Simulation summary

formula, symmetry, case, method, remark, result
KBH4, P42/nmc, "(100) surface, 11.6 Å film", HSE06, -, calculated VBM–CBM gap 6.46 eV
1T-TiSe2, -, "Sc dopant on a Ti site (Sc_Ti), 1 in 9", r2SCAN+rVV10, -, substitution energy E_sub -0.63 eV
Pd2Mg4Ca, P4_2/mnm, "(001) surface, 6.6 Å film", PBEsol, doubtful, density of electronic states g(E) within roughly 0.2 eV on either side of the Fermi level 0.540 states/eV per atom
Al2Ga3Y, P-3m1, "(11-20) surface, 4.5 Å film", r2SCAN, -, mean nearest-neighbor separation 2.670 Å; extent of the slab's atomic coordinates along the surface normal 2.510 Å; minimum atomic pair distance r_min 2.559 Å